Simulation summary

According to DFT (r2SCAN), Mn2CoGa in Imm2, #44 has a mass density of 7.56 g cm⁻³, a formation energy with respect to competing phases of 40 meV atom⁻¹, an energy of cohesion of 3.74 eV atom⁻¹ and a density of states at the Fermi level of 0.29 per eV per atom.

According to r2SCAN+rVV10, Sr3PbTe4 in Pm-3m, #221 has a mass density of 5.58 g cm⁻³, a formation energy with respect to competing phases of 6 meV atom⁻¹ and an energy of cohesion of 4.00 eV atom⁻¹.

At the r2SCAN+rVV10 level, ScAs3Se6 in P-1, #2 shows a mass density of 4.85 g cm⁻³, a formation energy with respect to competing phases of 83 meV atom⁻¹ and an energy of cohesion of 3.47 eV atom⁻¹.

According to DFT (r2SCAN), PtAl4Ge5 in P-1 has a mass density of 5.43 g cm⁻³, a formation energy with respect to competing phases of 0 meV atom⁻¹, an energy of cohesion of 4.25 eV atom⁻¹ and a density of states at the Fermi level of 0.17 per eV per atom.

At the r2SCAN+rVV10 level, Ag4MnO3S in P1, #1 shows a mass density of 7.13 g cm⁻³, a formation energy with respect to competing phases of 64 meV atom⁻¹ and an energy of cohesion of 3.98 eV atom⁻¹.

According to r2SCAN+rVV10, WO2 in P2_1/m, #11 has a mass density of 10.16 g cm⁻³, an energy of cohesion of 6.58 eV atom⁻¹ and a density of states at the Fermi level of 0.203 per eV per atom. Experimentally, WO2 (P21/c) has a density of 10.8 g/cm³ and a cohesive energy of 6.63 eV per atom (atomization enthalpy at 298 K, from measured heats, thermochemical cycle).

According to r2SCAN+rVV10, Sn2GeAs4 in P6_3/mmc, #194 has a mass density of 6.41 g cm⁻³, a formation energy with respect to competing phases of 161 meV atom⁻¹, an energy of cohesion of 3.24 eV atom⁻¹ and a density of states at the Fermi level of 0.34 per eV per atom.

According to r2SCAN+rVV10, CaBi2O4 in C2/m, #12 has a mass density of 7.33 g cm⁻³, a formation energy with respect to competing phases of 24 meV atom⁻¹ and an energy of cohesion of 4.57 eV atom⁻¹.

According to r2SCAN+rVV10, PtSi2As4 in P-1, #2 has a mass density of 6.05 g cm⁻³, a formation energy with respect to competing phases of 97 meV atom⁻¹ and an energy of cohesion of 4.22 eV atom⁻¹.

According to r2SCAN+rVV10, ZrTe2 in P6_3/mmc, #194 has a mass density of 6.08 g cm⁻³, a formation energy with respect to competing phases of 119 meV atom⁻¹, an energy of cohesion of 4.60 eV atom⁻¹ and a density of states at the Fermi level of 0.20 per eV per atom. Experimentally, ZrTe2 (P-3m1) has a density of 6.38 g/cm³ and a cohesive energy of 4.58 eV per atom (heats of formation).

According to DFT (r2SCAN), Ga2TaO3 in P-1 has a mass density of 6.98 g cm⁻³, a formation energy with respect to competing phases of 51 meV atom⁻¹, an energy of cohesion of 5.74 eV atom⁻¹ and a density of states at the Fermi level of 0.08 per eV per atom.

According to DFT (r2SCAN), Mn3FeNiSi5 in P2_12_12_1, #19 has a mass density of 6.11 g cm⁻³, a formation energy with respect to competing phases of 40 meV atom⁻¹, an energy of cohesion of 4.57 eV atom⁻¹ and a density of states at the Fermi level of 0.35 per eV per atom.

At the DFT (r2SCAN) level, MgTaO in Cm, #8 (spin-restricted) shows a mass density of 9.78 g cm⁻³, an energy of cohesion of 6.06 eV atom⁻¹ and a density of states at the Fermi level of 0.366 per eV per atom.

At the DFT (r2SCAN) level, Ti4VN4 in I4/m, #87 shows a mass density of 5.35 g cm⁻³, a formation energy with respect to competing phases of 25 meV atom⁻¹, an energy of cohesion of 6.45 eV atom⁻¹ and a density of states at the Fermi level of 0.35 per eV per atom.

At the DFT (r2SCAN) level, CoPdGe2 in P2_1/m, #11 shows a mass density of 8.89 g cm⁻³, an energy of cohesion of 4.39 eV atom⁻¹ and a density of states at the Fermi level of 0.261 per eV per atom.

According to DFT (r2SCAN), CuAlTe2 in I-42d has a mass density of 5.24 g cm⁻³, a formation energy with respect to competing phases of -35 meV atom⁻¹ and an energy of cohesion of 3.43 eV atom⁻¹. When it is measured, the density is 5.5 g/cm³ (chalcopyrite).